MACE-MPA-0 (machine-learned potential) run on ordered Sc2Sn0.5Si0.5O2 in Cmmm (remark: doubtful: the cell and its end members may not have kept one structure) finished: energy of mixing ΔE_mix (reference states: Sc2SnO2 and Sc2SiO2, both in space group I4/mmm) = -5.498 meV per atom